Calculated properties

Compound, Symmetry, Case, Method, Pb(II) luminescence Stokes shift [eV]
Ba2Sc2(B2O5)(BO3)2, "P-1, triclinic", ion: Pb2+, "r²SCAN with spin-orbit coupling, ΔSCF", 1.55